Simulation summary

[N12] NbHfN2 (space group Pbcm, orthorhombic), neutral Hf on the Nb site (Hf_Nb), 32-atom simulation cell, with respect to the elemental phases (remark: doubtful: it includes the strain energy of another functional's geometry): defect formation enthalpy ΔH_f = -1.16 eV
[DFT-PBEsol] beryllia (space group Pm-3n, cubic), neutral O vacancy (V_O), 48-atom cell, O-rich growth conditions: defect formation enthalpy ΔH_f = 6.99 eV
[PET-OMat-S (machine-learned potential)] Ba2MnPt3Sn4 (space group P-4m2), neutral Sn vacancy (site 1 of 3), 30-atom cell, from the pure elements: defect formation enthalpy ΔH_f = 1.69 eV
[PET-OMAD-S (machine-learned potential)] AlGa2N2P (space group P3m1, trigonal), neutral N vacancy (V_N) (next to 3 Al and 1 Ga), 24-atom simulation cell, with respect to the elemental phases: defect formation enthalpy ΔH_f = 4.09 eV